Q: What does r2SCAN give for Hf4Co3Au intermetallic (space group Pm)?
A: The heat of formation is -0.31 eV per atom.

Q: What does LDA give for hafnium zirconium titanium telluride (HfZrTiTe6) (space group Cm) (remark: doubtful: it includes the strain energy of another functional's geometry)?
A: The heat of formation is -0.79 eV per atom.

Q: What does r2SCAN give for NbAg8 (space group I4/mmm)?
A: The heat of formation is 0.24 eV per atom.

Task: estimate the HSE06 result for WNi2 (space group C2/m).
Answer: heat of formation 0.17 eV per atom

Q: What does PET-OMat-S+D3(BJ) (machine-learned potential) give for ordered GaSb0.25As0.75 (space group P63mc)?
A: The heat of formation is -0.22 eV per atom.

Task: estimate the WC result for ordered InP0.5Sb0.5 (space group P3m1) (remark: doubtful: it includes the strain energy of another functional's geometry).
Answer: heat of formation -0.09 eV per atom

Task: estimate the PBEsol result for iron ruthenium silver oxide (FeRuAg2O8) (space group I-4).
Answer: heat of formation -0.56 eV per atom

Q: What does MACE-MPA-0+D3(BJ) (machine-learned potential) give for ordered InSe1.25S0.75 (space group Cm) (Cm atomic arrangement with 44% mixed pairs)?
A: The heat of formation is -0.43 eV per atom.